First-principles data

Compound & Symmetry & Method & Enthalpy of formation [eV atom⁻¹] \\
\hline
magnesium iridium silver germanide (Mg4IrAgGe2) & P-6m2 & optB88-vdW & -0.3 \\